First-principles data

Within r2SCAN+rVV10, AgCu₂AlO₄ [I-42m] is found to have a magnetic moment per atom of 0.25 μB per atom. Within LDA, MoVSe₂Te₂ [P3m1] is found to have a magnetic moment per atom of 0.13 μB per atom. CaZrCo2 [P4/mmm] (on the lattice of CaZrIr2) was studied in r2SCAN, where its magnetic moment per atom equals 0.30 μB per atom. Within rSCAN, VNi₂Sn [Fm-3m] (same cell size and shape as NbNi₂Sn) is found to have a magnetic moment per atom of 0.56 μB per atom.